regular O atom near the interface of amorphous Al2O3 on ZnO(11-20), 3.5 Å into the amorphous Al2O3 from interface 2, total charge +1, reaction: O-H → H on another O, sought towards the channel's middle; HSE06 + transition-state theory with a kT/h prefactor (remark: one path at one site in one model; the bonds that change differ from those named; not checked against measurements); log10 k_f (k_f in s⁻¹, ZPE-corrected) at 125 °C: 10.9; log10 k_f (k_f in s⁻¹, ZPE-corrected) at 400 °C: 12.0; log10(k_rev/s⁻¹) with zero-point energy correction at 125 °C: 2.6; log10(k_rev/s⁻¹) with zero-point energy correction at 400 °C: 7.1
isolated Se⁰–Xe⁰ atom pair, putative electronic ground state; scalar-relativistic r2SCAN; energy of the HOMO with the atoms 2.2 Å apart: -5.30 eV; energy of the HOMO with the atoms 2.4 Å apart: -5.37 eV; energy of the HOMO with the atoms 2.6 Å apart: -5.45 eV; energy of the HOMO with the atoms 2.8 Å apart: -5.58 eV; energy of the HOMO with the atoms 3 Å apart: -5.66 eV; energy of the HOMO with the atoms 3.25 Å apart: -5.76 eV
Ti(OiPr)4 adsorbed on bare Ge(100), with buckled dimers (p(2×2)), coverage 0.39 per nm², intact; HSE06-D3//r2SCAN+rVV10 (remark: the same calculation in r2SCAN+rVV10 missed its lab check); E_ads (negative for stable adsorption): -2.02 eV
alpha-GeTe (R3m), Ru on Ge's site; r2SCAN+rVV10 with HSE06 band edges (remark: a charge may not be stable; a further charge may be stable; this method missed its lab check); lowest stable net charge: -4 e